Calculated properties

| formula | case | method | remark | E^f (q = 0) [eV] |
|---|---|---|---|---|
| molecule of N2 occupying an interstice in an amorphous oxide of In and Ga in the atomic ratio 1:2 | void-adjacent site where it sits as molecular N2 in charge state 0, one N bonded to In at 2.56 Å and the other to no metal, E_F at the CBM, relative to N2 gas | DD-PBE0 | a learned potential made the glass; not checked against measurements; without dispersion; one site in one model | 1.24 |